Computed values

At the r²SCAN level, an In atom (bonded to 6 O; 2.53 Å from the defect) at interstitial H (charge +1; as a hydroxyl; nearest metals In at 2.5 Å, In at 2.7 Å, In at 2.7 Å, Zn at 2.7 Å and Ga at 2.7 Å) in amorphous InGaZnO4 generated with a cooling rate of 3 K/ps (remark: not checked against measurements; a learned potential made the glass; without the cell's charged background, about 0.2 eV higher per unit of positive charge; with the core hole its sign may differ) shows a ΔEB(In 1s, initial state) with respect to the pristine-film In average of 0.04 eV and an In 1s BE shift (initial state only, same atom, defective minus pristine) of 0.39 eV.
At the ωB97X-D3(BJ) level, the bimolecular oxidative-addition reaction between CoCl2(g) and NH3(g) producing CoH(NH2)Cl2(g) (remark: a species has a lower, rearranged form; a species is a high-lying doublet, not what would really form) shows a ΔSr(T = 298 K, P = 1 bar) of -129.3 J/(mol K) and a ΔZPVE from reactants to products of -3.8 kJ/mol.
According to transition-state theory on PBEsol with r²SCAN+rVV10's prefactor, a single Mo adatom on Ta(110) with Zn in a quarter of its top layer (remark: not checked against measurements; the added element's arrangement is assumed; the prefactor is assumed, and may be tenfold off) has an exchange rate per path with a surface atom at 25 °C of 7.4e-05 s⁻¹, an exchange rate per path with a surface atom at 100 °C of 0.19 s⁻¹, an exchange rate per path with a surface atom at 250 °C of 1500 s⁻¹ and an exchange rate per path with a surface atom at 400 °C of 210000 s⁻¹.
At the HSE06 level, N on C's site in a stack of monoclinic HfO2(001) between Ti3AlC(001) electrodes (2.1 Å inside the electrode from interface 1, at a site bonded to 6 Ti, 7.5×10¹³ per cm²) (remark: one site in one model; run without spin; only its sign was checked against measurements) shows an electron barrier shift (positive for an increase in effective work function) of 0.00 eV.
According to r²SCAN+rVV10, the reaction H2Se(g) → SeH* + H* (dissociative adsorption) at two bonded surface atoms (bare Si and bare Si) on Si(110) with H termination away from the reaction site (1.25 nm² cell) has a d_Se-Si (new bond, final state) of 2.31 angstrom and a d_H-Si (new bond, final state) of 1.49 angstrom.
At the r²SCAN+rVV10//rev-vdW-DF2 level, Co(CO) on Co/Si-terminated CoSi(100) with 13.7 preadsorbed Si atoms per nm² (1.17 nm² cell) (remark: the same calculation in rev-vdW-DF2 missed its lab check on clean surfaces; the energy of spin polarization is rev-vdW-DF2's; the slab's lower magnetic state isn't used) shows an adsorption energy penalty vs. the clean surface (positive = weaker binding) of -1.21 eV.
According to ωB97M-V/SMD//B3LYP-D4, the third transition state in the aqueous cleavage of the Si-N bond of Si(NH2)3-N(CH3)2 (a cluster model of SiCN) by water (helped by H3PO4) (3 further explicit waters, etchant at 1 mol/L, associative path; at this point: Si-O forms and H transfer) has a Si-N WBO (bond to leaving group) of 0.47, an IAO partial charge of the central Si of 1.71 e, an IAO atomic charge on the departing N atom of -0.47 e and a Wiberg index of the developing Si···O bond of 0.18.
According to rev-vdW-DF2, the band of the torsion of CH3 bonded to three Ru (one mode per cell) at the reacting site before the step Me* + H* → CH4 (earlier: CH4 dissociates at a bond to H) on clean Ru(0001) (1.0 nm² cell) (remark: such values missed their lab check in r2SCAN+rVV10) has a harmonic normal-mode frequency of 467 cm-1.